Compound, Symmetry, Case, Functional, Remark, Result
"IrCl(CO)3/IrAl(110) adsorption system (Al/Ir-terminated, 2.0 CH3CH(CH2)CH3/nm² preadsorbed)", -, surface cell area 1.02 nm², rev-vdW-DF2, a bond is so stretched that an adsorbate may be little more than its pieces; an adsorbed state may be short-lived; it may split as it lands, sum of net atomic Bader charges over the adsorbate -1.45 e; adsorption-induced work function change 0.62 eV; highest unscaled harmonic adsorbate frequency ω_max 1989 1/cm
benzotriazole adsorbed on bare monoclinic HfO2(-111), -, "coverage 0.76 per nm², reacted: split into C6H4N3 (on Hf) and H (on O), 1 N-H bond opened", ωB97M-V//r2SCAN+rVV10, other products may be lower, reactive adsorption energy from the gas (negative if exothermic) -2.70 eV
interstitial O atom in the vicinity of the a-Al2O3/a-InGaZn4O7 interface, -, "4.4 Å inside a-Al2O3 from interface 1, Al coordination number 3 (q = +2) and 4 (q = -2)", HISS, one site in one model; the glass itself may hold the carrier; includes a wider rearrangement of the stack; the defect moves or rebonds away from this site; not converged with the cell's size; its depth differs with its charge; the same calculation in HSE06 missed its lab check, (+2/+1) charge transition level above the a-InGaZn4O7 VBM 0.85 eV
Si0.5Ge0.5(100)-(2×1) with one H per dimer atom plus 0.8 additional O per nm², -, "recoil ejection of SiH from the surface, kick along the outward normal to the group SiH as a whole, which has 1 Si-Si, 1 Si-Ge and 1 Si-O bonds to the surface and whose Si lies 1.38 Å below the highest atom, 1.22 nm² cell at 0 K", RPBE on r2SCAN geometries, not checked against measurements, single-point removal energy of neutral SiH with no geometry optimization 7.12 eV
gallium(III) antimonide (GaSb), F-43m, "Ga knock-on, one 11.9 eV recoil event along [1 1 0.17] in a 144-atom cell at 0 K, 4-fold coordinated by Sb, launched 28° from the vector to a bonded neighbour, initial line of flight passing 0.5 Å from the Ga atom 4.3 Å ahead", r2SCAN molecular dynamics, -, primary knock-on atom (PKA) kinetic energy E_k at a simulation time of 657.29 fs 0.04 eV
rhombohedral LaAlO3, R-3c, "Si on Al's site next to a vacancy of La, charge -2, C1 symmetry", RPBE at r2SCAN's lattice, -, average distance between the defect Si atom and 3 neighboring O atoms 1.791 Å
α-Al2O3, R-3c, "Mg on Al's site next to Mg on Al's site, charge -1, spin 1/2, about C1 symmetry, nucleus: Al with 6 O at 1.83 to 2.01 Å, 1.83 Å from the atom with the most spin", DD-PBE0 on HSE06 geometries, -, aluminum-27 nuclear quadrupole coupling eQV_zz/h 2.76 MHz; Voronoi spin population of the atom -0.008 electrons
WO2Cl2 on Si-terminated tetragonal WSi2(112) with 14.5 preadsorbed Si atoms/nm², -, surface cell area 1.24 nm², rev-vdW-DF2, this method missed its lab check on clean surfaces; the surface itself rearranges; the search may have missed a lower arrangement of the layer, adsorption energy E_ads (negative = bound) -2.22 eV
elemental silicon (Si), -, "(Pt_Si + Sb_Si) complex, net spin moment: 1 μB for charge 0, 0 μB for charge -1", DD-r2SCAN, the spin is unsure; such values missed their lab check, emission FWHM at 0 K for hole capture in charge state -1 0.11 eV
"bare θ-TaN(0001), ending in Ta", -, "recoil ejection of N from the surface, kick along the outward normal to the N atom, which has 6 N-Ta bonds to the surface and lies 1.47 Å below the highest atom, 0.89 nm² cell at 0 K, one trajectory after a recoil of 11.13 eV", r2SCAN molecular dynamics, -, maximum restoring force F_max on N 8.07 eV/Å; height of the N atom above its initial position when the force peaks 0.80 Å; polar angle of the outgoing velocity as the N comes free 0 deg; E_∥ of N as it clears the surface 0.00 eV; slab KE as N clears the surface 0.31 eV; maximum displacement magnitude among slab atoms when the N recoil has just cleared the surface 0.37 Å
interstitial O in amorphous Ga-Zn oxide (Ga:Zn = 1:2), -, "at a site where it rests at charge 0 as a peroxide ion, with O bonded to Ga at 1.94 Å, Ga at 1.94 Å, and O bonded to Zn at 2.05 Å, Zn at 2.06 Å, Fermi level at the conduction band minimum, against ½O2", HISS, "a learned potential made the glass; not checked against measurements, and a related check on crystals missed; one site in one model; a lower form exists; includes a lasting rearrangement of the glass", formation energy of the defect in the -2 charge state -2.75 eV
reaction AlH2(iPr-amd)* → AlH2* + iPr-amd* on Al-terminated Ni2Al3(10-11), -, "iPr-amd: N,N'-diisopropylacetamidinate", harmonic transition-state theory on optB88-vdW//rev-vdW-DF2, the same calculation in rev-vdW-DF2 missed its lab check on barriers, "base-10 logarithm of the forward reaction rate constant in s⁻¹ at 200 °C 0.9; base-10 logarithm of the forward reaction rate constant in s⁻¹ at 300 °C 3.1; base-10 logarithm of the forward reaction rate constant in s⁻¹ at 400 °C 4.6; log₁₀(k_−1/s⁻¹), reverse step, per site with θ = 1 for each reacting adsorbate, T = 300 °C -1.2; log10 γ at 300 °C, γ = reaction probability per gas-surface collision 0.0"
rhombohedral barium metatitanate, -, Ir_Ba defect, r2SCAN with HSE06 band edges, -, "ZPL of the conduction-band-to-defect transition (initial charge state +3) 2.64 eV; structural relaxation energy after a defect of charge +3 captures an electron 1.41 eV; mean energy of the phonons coupled to electron capture by a center of charge +3 44 meV; S (Huang–Rhys, lower bound) for e⁻ capture at q = +3 31.9; configuration-coordinate crossing-point barrier for electron capture by the +3 charge state 0.27 eV; luminescence band width at 300 K for capture of an electron by the defect with charge +3 0.71 eV"
"tetragonal (P42/nmc) ZrO2 with La on 3.12% of the cation sites, Sc on 3.12% of the cation sites and compensating vacancies on 1.56% of the O sites", -, "stress-free, one quasi-random Zr30LaScO63 cell", DFT-LDA, not checked against measurements, shortest pseudocubic lattice parameter 5.050 Å; middle pseudocubic lattice parameter 5.052 Å; longest edge of the pseudocubic cell 5.110 Å
"ZrO2:La (Pca2₁, 6.25% cation-site substitution, 1.56% of O sites vacant for charge balance)", -, "ε = +2% (biaxial), (001) film, Zr30La2O63 SQS supercell, uniform P reversal, oxygen moving across the cation planes via a Pbcm structure", HSE06 on r2SCAN+rVV10 geometries, not checked against measurements, ΔE_sw (switching barrier) 172.4 meV per formula unit
an N vacancy near the interface of HfO2 on GaN(0001), -, "3.5 Å into the GaN from interface 2, the N face, (000-1), of GaN against HfO2, at a site bonded to 4 Ga, Fermi level at the VBM of GaN, against N2 molecules", HISS, one site in one model; not checked against measurements, "formation energy, charge state +3 -1.80 eV; formation energy, charge state +2 -0.52 eV; formation energy, charge state +1 0.64 eV; formation energy, charge state 0 4.50 eV; formation energy, charge state -1 8.05 eV"
gaseous ZnMeEt, -, name: ethyl(methyl)zinc, binary-encounter-Bethe (BEB) theory on G0W0 levels//ωB97X-D3(BJ), this method missed its lab check, peak electron-impact total ionization cross section (TICS) 12.6 Å²
metallic silver (Ag), Fm-3m, "Cl_i defect, preferred site, Cl with 6 Ag nearest neighbors, HCl as Cl source and H2 as by-product", PBEsol on rescaled r2SCAN geometries, not checked against measurements, solution energy without ZPE correction 3.31 eV; ZPE-corrected solution energy (ZPE from r2SCAN) 3.30 eV
"O vacancy next to 2 substitutional N on 2 neighboring O sites, near the interface of amorphous ZrO2 on amorphous Al2O3", -, 0.1 Å into the a-Al2O3 from interface 1, r2SCAN meta-GGA, one site in one model; involves a charge at which two N have bonded as N2 or its anion; a nearby site is lower; a lower state of another sort isn't counted; includes a wider rearrangement of the stack; an unsure charge correction; the same calculation in HSE06 missed its lab check, (+6/+4) charge transition level above the a-ZrO2 VBM 1.38 eV
non-crystalline In-Zn oxide of metal composition In:Zn = 1:5, -, "Zn atom (neighbours O at 1.98, 2.02, 2.04 and 2.25 Å; H at 1.85 Å; nearest metal In at 3.09 Å; 1.85 Å from the defect) at an O vacancy holding one H (charge -1; as H on metal; the missing O was bonded to 2 In and 1 Zn; nearest metals In at 1.7 Å, Zn at 1.8 Å, In at 2.6 Å, Zn at 2.8 Å and In at 3.0 Å)", HSE06 ΔSCF on r2SCAN geometries, "not checked against measurements; a learned potential made the glass; it may ionize in a larger cell; metals trap two of the electrons, and in HSE06 such forms are almost never as stable as charge +1; without the cell's charged background, about 0.2 eV higher per unit of positive charge", core-electron binding energy shift ΔCEBE of Zn 2p from the Zn mean in the defect-free film -0.33 eV
Si–Si bond scission by HF2⁻ in water for the silicon model cluster Si(SiH3)F2–SiH3, -, "1 explicit waters added, 1 mol/L etchant, associative (A) path, not the lowest-lying path found", r2SCAN-D4/SMD//B3LYP-D4, "this method missed its lab check; rough, as a constrained structure stands in for a saddle; with so few waters the barrier may be far off", activation free energy at 25 °C (largest rise from the reactants or any earlier minimum) 49.9 kJ/mol
the aqueous cleavage of the Zr-O bond of Zr(OH)3-OZr(OH)3 (a cluster model of ZrO2) by F⁻, -, "6 further explicit waters, etchant at 1 mol/L, a path on which the metal first binds the new group", r2SCAN-D4/SMD//B3LYP-D4, "this method missed its lab check; the metal has fewer neighbors than in many solids, so may react far more easily than its film; the metal may hold too few waters; ωB97M-V's barriers on metals are below measured ones; forms with a further bridge, which can be much lower, were left out", activation free energy at 25 °C (largest rise from the reactants or any earlier minimum) 48.0 kJ/mol; base-10 logarithm of the per-bond Eyring rate in s⁻¹ at 25 °C and an etchant concentration of 1 mol L⁻¹ 4.4
gaseous MoOCl4, -, name: tetrachlorooxomolybdenum, G0W0@ωB97X-D3(BJ)//ωB97X-D3(BJ), not checked against measurements, "binding energy of occupied level 13, counted from the highest, with levels of like energy grouped 30.0 eV"
Nb_3 on clean RuAl(110), -, "most stable configuration found, no reaction with the surface", RPBE, the same calculation in r2SCAN+rVV10 missed its lab check, "energy gain per atom on clustering of isolated adatoms (positive if clustering is favourable) -0.05 eV; reaction energy for cluster(N) → cluster(N−1) + isolated adatom, all adsorbed 0.35 eV; formation energy per atom relative to the bulk metal 0.56 eV; mean adsorption energy per atom relative to free atoms (positive = exothermic) 5.83 eV"
"surface reaction CH3C(CH)OH* → CH3C(CH)O* + H* over η2-CuAl(001) (Al/Cu termination, b < c < a setting)", -, -, optB88-vdW//rev-vdW-DF2, not checked against measurements, reaction energy for separately adsorbed reactants and products -1.10 eV
MoO2Br2* → MoO2Br* + Br* elementary reaction on Si-terminated Mo3Si ((110) facet) with an Br precoverage of 7.4 per nm², -, surface cell area 1.35 nm², RPBE//rev-vdW-DF2, "only an estimate, as no saddle converged; it binds differently on the clean surface", "transition-state destabilization relative to the clean surface, both energies referenced to the gas (positive = less stable) 4.93 eV"
Al(CH3)2Cl adsorbed on Al-terminated γ-TiAl(110) precovered with 8.8 CH3 per nm², -, surface cell area 1.37 nm², rev-vdW-DF2, this method missed its lab check on clean surfaces; the surface itself rearranges; the layer rearranges into a lower form than its reference; an adsorbed state may be short-lived; the layer has a lower arrangement that the search missed; the search may have missed a lower arrangement of the layer; may include a further rebuilding of the surface; the layer is metastable, adsorption energy E_ads (negative = bound) -0.34 eV
H-terminated 4H-SiC(0001) (one H per top Si) with 3.1 H per nm² replaced by I, -, "reaction H(surface) + HI(g) → I(surface) + H2(g), 0.98 nm² surface cell", RPBE//r2SCAN+rVV10, r2SCAN+rVV10 missed its lab check on metals; on the hexagonally stacked one of this polytype's two terraces, "cumulative average reaction energy up to this coverage, starting from zero -0.38 eV; coverage-averaged reaction energy, 1.0 nm⁻² → this coverage -0.37 eV"
iridium monosilicide (IrSi), Pnma, "P_i defect, other low-energy position, P in place of a host Si pushed off-site, P neighbors Ir ×6 and Si ×2, P offset 0.14 Å from the nearest regular Si lattice site", r2SCAN meta-GGA, -, partial charge on phosphorus from Bader analysis 0.10 e; phosphorus atomic volume V from Bader partitioning 12.6 Å^3
elementary step SiH3CH3* → SiH2CH3* + H* on the Co/Si-terminated CoSi(100) surface precovered by 0.6 iPr-dad nm⁻², -, "1.56 nm² cell, iPr-dad: 1,4-diisopropyl-1,4-diazabutadiene", optB88-vdW//rev-vdW-DF2, the same calculation in rev-vdW-DF2 missed its lab check on clean surfaces' barriers, reverse activation barrier from the separately adsorbed products 0.68 eV; E_TS relative to the gas-phase reactant -0.95 eV
N vacancy with added OH near the interface of Si3N4 on the polar faces of GaN, -, "1.2 Å inside the a-Si3N4 layer, measured from interface 1 with the Ga-face (0001) of GaN", HSE06 hybrid DFT, one site in one model; a metastable level; the passivant doesn't stay bonded at the defect; this method missed its lab check, Fermi level position above the GaN VBM where the stable charge state changes between +2 and +1 2.72 eV; Fermi level position above the GaN VBM where the stable charge state changes between +1 and 0 1.97 eV
diamond-cubic Ge, Fd-3m, "N on Ge's site next to interstitial O, net spin 0 μB at charge +1 and 1 μB at charge 0", HISS, -, configuration-coordinate difference ΔQ between the q = +1 and q = 0 equilibrium geometries 6.63 amu^½ Å; maximum ionic displacement between the +1 and 0 charge states 0.61 Å